Calculated properties

Cd4STe3 in P-43m by SCAN (remark: doubtful: it includes the strain energy of another functional's geometry) => energy of formation -0.53 eV per atom
Pt₅Ag₃ in Amm2 by rMS-RPBEl (remark: doubtful: it includes the strain energy of another functional's geometry) => energy of formation 0.01 eV per atom